PET-OMAD-S (machine-learned potential) predicts that ordered Cd$_{0.25}$Hg$_{0.25}$Mg$_{0.5}$S$_{0.25}$Se$_{0.75}$ (Cm) has a transverse speed of sound in a polycrystal of 1.639 km/s and an elastic Debye temperature of 185.0 K.
DFT-LDA gives Al-site Ga (Ga$_\text{Al}$) (site 3 of 4) in Al$_{7}$Cu$_{3}$Ru$_{4}$ (P4/mmm) (with 14.3% gallium) a density of states within about 0.4 eV of the Fermi level of 0.362 states/eV per atom.